{"formula": "tetragonal (P42/nmc) ZrO2 with Se on 1.56% of the anion sites", "case": "fully relaxed Zr32O63Se supercell", "xc": "r2SCAN meta-GGA", "remark": "not checked against measurements; the tetragonal cell is distorted, and is tetragonal only on average", "shortest pseudocubic lattice parameter [Å]": 5.130, "intermediate pseudocubic lattice parameter [Å]": 5.134, "maximum pseudocubic lattice parameter [Å]": 5.296}
{"formula": "electron-attachment-induced CO loss from gas-phase AuCl(CO) giving AuCl⁻", "xc": "CCSD(T)//ωB97X-D3(BJ)", "remark": "not checked against measurements", "thermochemical threshold at 0 K [eV]": 0.12}
{"formula": "amorphous Ga-Zn oxide (Ga:Zn = 5:1)", "case": "O atom (neighbours Ga at 1.80 Å (which has 3 O), Ga at 1.85 Å (5 O), Zn at 2.07 Å (5 O); 3.24 Å from the defect) at an O vacancy holding one H (charge 0; as H on metal; the missing O was bonded to 3 Ga; nearest metals Ga at 1.5 Å, Ga at 1.8 Å, Ga at 2.1 Å, Ga at 3.2 Å and Ga at 3.7 Å)", "xc": "LAK on r2SCAN geometries", "remark": "not checked against measurements; a learned potential made the glass; this form is never the stable one in HSE06", "¹⁷O isotropic hfcc [MHz]": -31.1, "principal ¹⁷O hyperfine coupling constant of smallest magnitude [MHz]": -19.5, "principal ¹⁷O hyperfine coupling constant of intermediate magnitude [MHz]": -20.1, "largest-magnitude ¹⁷O A-tensor principal component [MHz]": -53.9}
{"formula": "gaseous Ti(C5Me5)(OMe)", "case": "name: methoxo(pentamethylcyclopentadienyl)titanium", "xc": "ωB97M-V//ωB97X-D3(BJ)", "remark": "not checked against measurements; a ground state's spin is unsure; more diffuse functions might bind the anion more", "electron affinity (adiabatic) [eV]": 0.13, "vertical detachment energy (VDE) of the anion [eV]": 0.11}
{"formula": "gas-phase ligand exchange Ru(CH3)Cp(CO)2 + AlH3 → RuHCp(CO)2 + AlH2(CH3)", "xc": "PW6B95-D3(BJ)//ωB97X-D3(BJ)", "remark": "not checked against measurements", "enthalpy barrier at 298 K with respect to the free reactants on the singlet potential energy surface [kJ/mol]": 67.4}
{"formula": "O-vacancy defect near the interface of an amorphous SiO2 film on amorphous InGaZnO4 (model #2)", "case": "within a-SiO2, 4.4 Å beyond interface 1, first shell of 2 Si", "xc": "TASK", "remark": "one site in one model; a metastable level in HSE06; a nearby site is lower; a lower state of another sort isn't counted; not converged with the cell's size; the same calculation in HSE06 missed its lab check", "(+2/+1) charge transition level above the a-InGaZnO4 VBM [eV]": 1.73}
{"formula": "vapor-phase oxidative addition (OA) step Rh(CH2CHCH2)(CO)2 + NH3 → RhH(CH2CHCH2)(NH2)(CO)2", "xc": "transition-state theory with Eckart tunneling on PW6B95-D3(BJ)//ωB97X-D3(BJ)", "remark": "the same calculation in ωB97M-V missed its lab check on rates; may be far slower at low pressure", "decadic logarithm of the reaction rate constant in cm³ per molecule per second at 100 °C in the high-pressure limit": -38.7, "decadic logarithm of the reaction rate constant in cm³ per molecule per second at 200 °C in the high-pressure limit": -33.4, "decadic logarithm of the reaction rate constant in cm³ per molecule per second at 300 °C in the high-pressure limit": -29.9, "decadic logarithm of the reaction rate constant in cm³ per molecule per second at 400 °C in the high-pressure limit": -27.4}
{"formula": "gas-phase reaction YCl3(PMe3) → YCl3 + PMe3", "xc": "a collision-limit estimate on PBE0-D3(BJ)", "remark": "not checked against measurements", "log₁₀ of the upper-bound high-pressure-limit rate coefficient in s⁻¹ at 200 °C": 1.7, "log₁₀ of the upper-bound high-pressure-limit rate coefficient in s⁻¹ at 300 °C": 4.6, "log₁₀ of the upper-bound high-pressure-limit rate coefficient in s⁻¹ at 400 °C": 6.6}
{"formula": "β-Si3N4", "case": "Ge at the Si position, neutral defects, 1 × 10²⁰ cm⁻³, directionally averaged", "xc": "r2SCAN + T-matrix and Boltzmann transport", "remark": "this method missed its lab check; this method makes the pure crystal's conductivity far too high", "lattice thermal conductivity κL at 300 K for a boundary mean free path of 20 nm [W/mK]": 19.1, "lattice thermal conductivity κL at 300 K for a boundary mean free path of 100 nm [W/mK]": 38.2, "lattice thermal conductivity κL at 300 K for a boundary mean free path of 1000 nm [W/mK]": 69.0}
{"formula": "amorphous SiO2 bearing 4.1 fluorine atoms per square nanometer", "case": "surface Si atom (bonded to 3 O, and to O of the adsorbate; 3.4 Å below the adsorbate-free surface's top heavy atom) beside reacted MeCHO (inserted into a surface Si-O bond), 0.69 nm⁻² coverage", "xc": "PBEsol ΔSCF on r2SCAN+rVV10 geometries", "remark": "its lab check passed, but had no case like this; one small patch, and a learned potential made the glass; the surface is metastable, as it has a lower form; other products may be lower", "Si 2p3/2 XPS binding energy referred to the vacuum level of the surface before adsorption and calibrated to a single measured peak [eV]": 108.92, "silicon 2p3/2 core-electron binding energy shift (ΔCEBE) from the same level in the substrate [eV]": -0.33}
{"formula": "calcium- and tantalum-codoped wurtzite AlN, with 4.17% and 2.08% of cation sites occupied, respectively", "case": "cell relaxed to zero stress, single Al45Ca2TaN48 SQS, all units switched together via the layered hexagonal phase", "xc": "r2SCAN+rVV10", "remark": "not checked against measurements", "ΔEsw (switching barrier) [meV per formula unit]": 205.1, "relative energy of the reversed state (initial state = 0, dopants not redistributed) [meV per formula unit]": 1.9, "ferroelectric polarization Ps along c, half of the total reversal 2P_s [μC/cm2]": 130.9}
{"formula": "GaN", "case": "interstitial Pt, charge +2, atom: Ga with 3 N at 1.86 to 2.08 Å and 1 Pt at 2.32 Å, 2.3 Å from the defect", "xc": "r2SCAN meta-GGA", "Ga Bader charge q (ground state) [e]": 1.48, "defect-induced change in the Bader charge on gallium [e]": -0.13}
{"formula": "zinc-blende-type Ga0.75Sc0.25N alloyed with B at a cation fraction of 2.08%", "case": "cell and ions relaxed to zero stress, single Ga35Sc12BN48 SQS cell", "xc": "r2SCAN+rVV10", "effective number of nearest neighbors of Ga": 4.0, "average bond length lav of Ga [Å]": 1.957, "effective number of nearest neighbors of Sc": 4.0, "average bond length lav of Sc [Å]": 2.069, "effective number of nearest neighbors of B": 3.9, "average bond length lav of B [Å]": 1.649}
{"formula": "hydrogen-covered silicon (001)-2×1 surface containing nonrebonded SB steps", "case": "reaction H* + H* → H2(g) (recombinative desorption) at two neighbouring atoms of a step's edge (Si-H and Ge-H), A = 4.73 nm² per surface cell", "xc": "r2SCAN+rVV10", "ΔZPE‡ [eV]": -0.08}
{"formula": "4H-SiC", "case": "defect pair of Si on the C site and interstitial H, 4H polytype, charge 0, spin 1/2, on the hexagonal site of C, about Cs symmetry, nucleus: C with 4 Si at 1.87 to 1.89 Å, 3.61 Å from the atom with the most spin", "xc": "r2SCAN on HSE06 geometries", "remark": "this charge is never the stable one; in a test radical the isotropic part was over 25% off the all-electron value", "isotropic ¹³C hyperfine coupling constant [MHz]": 43.0, "axial component b of the carbon-13 hyperfine tensor (A∥ = a + 2b) [MHz]": 4.18}
{"formula": "zinc-blende GaAs", "sg": "F-43m", "case": "Sb on As's site, neutral, 1e20 defects/cm³", "xc": "HSE06 (partly with r2SCAN force constants) + T-matrix and Boltzmann transport", "remark": "the same calculation in r2SCAN missed its lab check", "lattice thermal conductivity κL at 300 K for a boundary mean free path of 20 nm [W/mK]": 6.70, "lattice thermal conductivity κL at 300 K for a boundary mean free path of 100 nm [W/mK]": 14.5, "lattice thermal conductivity κL at 300 K for a boundary mean free path of 1000 nm [W/mK]": 26.8}
{"formula": "gas-phase reaction between CrO2Cl2 and NH3 yielding the addition product CrO(NH2)(OH)Cl2", "xc": "PBE0-D3(BJ)//ωB97X-D3(BJ)", "remark": "not checked against measurements", "enthalpy barrier at 298 K with respect to the free reactants on the singlet potential energy surface [kJ/mol]": 128.5}
{"formula": "NiSi", "sg": "Pnma, #62", "case": "suspended (010)-oriented film, 2.34 nm in thickness,, thickness of 14 atomic planes", "xc": "r2SCAN meta-GGA", "g(EF), electronic density of states per atom at the Fermi level [states/(eV atom)]": 0.271}
{"formula": "ZrAl", "sg": "Cmcm", "case": "Al on Zr's site paired with one Zr vacancy", "xc": "r2SCAN meta-GGA", "remark": "not checked against measurements; its lowest form is Al vacancy plus 2 × Al on Zr's site; a lower path may exist; uses lower magnetic states in which it wasn't relaxed", "migration volume along b [Å³]": 4.8, "Vineyard prefactor for migration along b [THz]": 11, "absolute value of the imaginary vibrational frequency of the transition state for the hop along b [THz]": 3.0}
{"formula": "reaction Co(CO)(NO)(g) + e⁻ → Co(NO)⁺(g) + CO(g) + 2e⁻", "xc": "B2GP-PLYP-D3(BJ)//ωB97X-D3(BJ)", "remark": "not checked against measurements", "thermochemical threshold at 0 K [eV]": 8.94}
{"formula": "SnH2(SiH3)⁺ formation from gas-phase SnH3(SiH3) (e⁻ + SnH3(SiH3) → SnH2(SiH3)⁺ + H + 2e⁻)", "xc": "CCSD(T)//ωB97X-D3(BJ)", "remark": "not checked against measurements", "thermochemical threshold at 0 K [eV]": 10.34}
{"formula": "InP", "case": "Pt at the In position, under the most favourable growth conditions for the dopant, Δμ_Pt = -1.37 eV and Δμ_In = -0.2 eV relative to the elemental phases", "xc": "r2SCAN+rVV10 with HSE06 band edges", "remark": "not checked against measurements", "defect formation energy at the valence band maximum (q = +1) [eV]": 2.58, "defect formation energy at the valence band maximum (q = 0) [eV]": 3.04, "defect formation energy at the valence band maximum (q = -1) [eV]": 3.91, "defect formation energy at the valence band maximum (q = -2) [eV]": 5.25, "ΔHf (EF = E_VBM + Eg/2) [eV]": 3.04}
{"formula": "gas-phase dissociative ionization e⁻ + Ru(EtCp)Et → Ru(EtCp) + C2H5⁺ + 2 e⁻", "xc": "B2GP-PLYP-D3(BJ)//ωB97X-D3(BJ)", "remark": "not checked against measurements", "thermochemical threshold at 0 K [eV]": 11.34}
{"formula": "amorphous oxide with a metal composition of In:Ga:Zn = 1:3:6", "case": "In atom (bonded to 5 O; to 6 O without the defect; 2.63 Å from the defect) at an O vacancy holding one H (charge +1; as H on metal; the missing O was bonded to 1 In, 2 Ga and 1 Zn; nearest metals Ga at 1.8 Å, Zn at 1.9 Å, In at 2.6 Å, Ga at 2.9 Å and Ga at 3.3 Å)", "xc": "LAK on r2SCAN geometries", "remark": "such values missed their lab check, which had only other elements; a learned potential made the glass; includes a lasting rearrangement of the glass", "¹¹⁵In NMR quadrupolar coupling parameter C_Q [MHz]": 320}
{"formula": "an isolated pair of neutral Ga and Ge atoms", "case": "lowest electronic state found, head-on collision, by centre-of-mass energy", "xc": "scalar-relativistic ωB97M-V", "remark": "not checked against measurements", "minimum interatomic separation R_min in a collision at 1000 eV [Å]": 0.575, "minimum interatomic separation R_min in a collision at 3000 eV [Å]": 0.4004}
{"formula": "clean (100) surface of TiN", "case": "reaction Ru(chd)(CO)3 → C9H7O3Ru* + H* (by C-H scission, on the surface's metal atoms; Ru(chd)(CO)3 = tricarbonyl(1,3-cyclohexadiene)ruthenium) at a full inhibitor layer of butanethiol (bound by BuSH → C4H9S* + ½ H2; 5.6 per nm²), in-plane cell area 1.78 nm², pressure of the gas 10 Pa", "xc": "transition-state theory on rev-vdW-DF2//r2SCAN+rVV10", "remark": "not checked against measurements; from a constrained structure, not a true saddle; its electronic state is in doubt; the inhibitors move aside, over an unknown barrier; the reference layer relaxed to a lower form; with estimated vibrations", "Arrhenius parameter Ea for the rate constant from the adsorbed state at 250 °C [eV]": 5.49, "lg(k/s⁻¹) for the reaction starting from the adsorbed state, 250 °C": -40.6}
{"formula": "an isolated pair of neutral O and Hg atoms", "case": "lowest electronic state found, spin-unrestricted", "xc": "scalar-relativistic LDA", "remark": "unlike r2SCAN's", "net number of unpaired spins at a separation of 2 Å": 0.00}
{"formula": "pre-reaction complex for the gas-phase abstraction reaction WF6 + CH3 → WF5 + CH3F", "case": "S = 1/2", "xc": "PBE0-D3(BJ)//ωB97X-D3(BJ)", "remark": "not checked against measurements; strong spin-orbit coupling is left out", "enthalpy relative to the separated reactants at 298 K [kJ/mol]": -0.4}
{"formula": "Si", "case": "defect pair of a substitutional Au dopant and interstitial C, charge 0, spin 3/2, about Cs symmetry, nucleus: Si with 3 Si at 2.34 to 2.35 Å and 1 Au at 2.49 Å, 5.06 Å from the atom with the most spin, mean of 2 alike", "xc": "HSE06 hybrid DFT", "remark": "a state with opposed spins is lower; the ground state is unsure; the isotropic part lacks core polarization", "²⁹Si Fermi contact term [MHz]": -45.2, "A_dip(²⁹Si) (A∥ = A_iso + 2A_dip) [MHz]": -10.8}
{"formula": "bond scission in CHOH* to give CH* and OH* on the N-terminated ε-TaN(10-11) slab", "xc": "r2SCAN+rVV10//rev-vdW-DF2", "remark": "not checked against measurements", "reaction energy with each species adsorbed separately [eV]": -2.54}
{"formula": "process ScI(g) + e⁻ → Sc(g) + I⁺(g) + 2e⁻", "xc": "r2SCAN-D4//ωB97X-D3(BJ)", "remark": "not checked against measurements; includes a large, rough spin-orbit shift; a ground state's spin is unsure", "thermochemical threshold at 0 K [eV]": 13.94}
{"formula": "IrAl", "sg": "Pm-3m, #221", "case": "suspended (111)-oriented film, 0.78 nm in thickness,, 9 atomic layers, symmetric Al termination", "xc": "r2SCAN meta-GGA", "remark": "this method missed its lab check on elements' work functions", "work function Φ [eV]": 4.77}